First-principles data

formula, case, theory, remark, result
regular Si-Si bond with added 2 F near the interface of SiO₂ on Si₀.₅Ge₀.₅(001) strained to Si, 1.6 Å into the Si0.5Ge0.5 from interface 1, HSE06, one site in one model; not checked against measurements, "energy required to remove 2 F as free atoms, with the charge staying at +1 9.60 eV"
oxygen vacancy with 2 incorporated fluorine atoms near the interface of amorphous HfO₂ on amorphous In₂O₃, 2.0 Å into the amorphous HfO2 from interface 1, r²SCAN, one site in one model; a lower state of another sort isn't counted; a lower structure may be missing; not checked against measurements, "binding energy against dissociation into 2 free F atoms (positive = bound), at EF = EV of amorphous In₂O₃ 6.75 eV"
oxygen vacancy with 2 incorporated fluorine atoms near the interface of amorphous HfO₂ on amorphous SiO₂, 2.0 Å into the amorphous HfO2 from interface 1, HISS, one site in one model; not checked against measurements, "energy required to remove 2 F as free atoms, with the charge staying at 0 12.35 eV; E_bind(2 F) referenced to free atoms, positive for binding, at EF = EC of a-HfO₂ 10.53 eV"